Computed values

Calculations on an O atom (bonded to 2 In and 1 Zn at 1.92 to 2.21 Å) in a-InZnO (In:Zn = 5:1) (melt-quench model no. 6, without defects) with HSE06 on r2SCAN geometries (remark: such values missed their lab check; a learned potential made the glass) yield a quadrupole coupling C_Q of ¹⁷O of 2.10 MHz.